[GGA-PBE] tetragonal Sr2SnTiO6 in P4/mmm, on the lattice of Ba2SnTiO6: mean distance to the closest neighbouring atom = 2.188 Å, mean Sr-site bond distance (CN = 12) = 2.908 Å
[r²SCAN+D3(BJ)-ATM] cinnabar-type mercury(II) oxide, +1.5% uniaxial strain along [1-100], other dimensions held: E(ε) − E(0) = 0.630 meV per atom, uniaxial tensile stress (negative in compression) = 0.807 GPa
[PBEsol+D3] hexagonal ordered GaSe0.5S0.5 in P6_3mc, +2% uniaxial strain along [1-100]: mh* (harmonic average over directions) = 0.266 m₀, E(ε) − E(0) = 2.451 meV per atom, uniaxial tensile stress (negative in compression) = 1.846 GPa
[LDA] cubic ordered Ge0.125Si0.875 in P-43m: calculated band-gap energy = 0.26 eV
[GGA-PBEsol] Fe3CoMn3 in Cm, +1% biaxial strain in the (100) plane, other dimensions held (remark: doubtful): mean density of states in a window of roughly ±0.2 eV centred on EF = 1.590 states/eV per atom, E(ε) − E(0) = 4.421 meV per atom, mean in-plane normal stress in the tension-positive convention = 6.834 GPa
[rSCAN] orthorhombic NbTi3Si2Ge2 in Pmmm, at 5 GPa: mean density of states in a window of roughly ±0.2 eV centred on EF = 0.535 states/eV per atom
[GGA-PBEsol] orthorhombic Ni3Cu3Sn2 in Pmm2, +4.5% shear strain between [010] and [001]: mean density of states in a window of roughly ±0.2 eV centred on EF = 0.545 states/eV per atom
[PET-OMat-S (machine-learned potential)] AuSbSn2 in P-3m1: C44 = 13.07 GPa, Poisson's ratio (Hill) = 0.419, speed of sound (longitudinal, polycrystalline) = 2.379 km s⁻¹, polycrystalline transverse sound velocity = 0.888 km s⁻¹, θD from the mean sound velocity = 99.25 K